Calculated properties

| Crystal | Case | Functional | Remark | Result |
|---|---|---|---|---|
| 5-atom Fe nucleus on an Ir(111) substrate | not reacted with the substrate | RPBE | the same calculation in r2SCAN+rVV10 missed its lab check | ΔE(upright or heaped − flat-lying) 0.76 eV |
| α-cristobalite SiO2(101) with 4.9 single silanols per nm² | band of the O-H stretch of hydrogen-bonded OH bonded to Si (one mode per cell) at the reacting site before the step O-MoCl4* + N2H4 → O-MoCl3(NHNH2)* + HCl (earlier: MoCl5 binds at O-H and loses Cl as HCl), 1.6 nm² cell | r2SCAN+rVV10 | not checked against measurements | infrared intensity I_⊥ (per cell, field perpendicular to the surface plane) 70 km/mol |
| amorphous Ga-Zn oxide (Ga:Zn = 1:1) | O atom (bonded to 1 Ga and 2 Zn; 2.73 Å from the defect) at an O vacancy (charge 0; the missing O was bonded to 2 Ga and 1 Zn; nearest metals Ga at 1.4 Å, Zn at 1.8 Å, Ga at 2.0 Å, Zn at 3.1 Å and Zn at 3.2 Å) | r2SCAN | such values missed their lab check; a learned potential made the glass | ¹⁷O NMR quadrupolar coupling parameter C_Q 5.35 MHz; quadrupole asymmetry parameter η 0.22 |
| amorphous In-Ga oxide (In:Ga = 1:5) | Ga atom (bonded to 4 O; 3.98 Å from the defect) at an O vacancy holding one H (charge +1; as H on metal; the missing O was bonded to 1 In and 2 Ga; nearest metals Ga at 1.6 Å, In at 2.3 Å, Ga at 2.7 Å, Ga at 2.9 Å and Ga at 3.2 Å) | r2SCAN | such values missed their lab check; a learned potential made the glass; includes a lasting rearrangement of the glass | ⁷¹Ga quadrupolar coupling constant C_Q 12.1 MHz; quadrupole asymmetry parameter η 0.72 |